Task: estimate the PBEsol on HSE06 geometries result for a complex of O substituting for N and S substituting for N (O_{N}–S_{N}) in boron nitride (F-43m, #216) (charge +1, spin 1/2, about Cs symmetry, nucleus: B with 3 N at 1.53 to 1.54 Å and 1 S at 1.78 Å, 2.66 Å from the atom with the most spin) (remark: this charge is never the stable one).
Answer: ¹¹B isotropic HFCC 19.6 MHz, dipolar hyperfine coupling T of ¹¹B (A∥ = a_iso + 2T) 1.90 MHz, C_Q(¹¹B) 0.81 MHz and net spin within the atom's Voronoi cell 0.033 electrons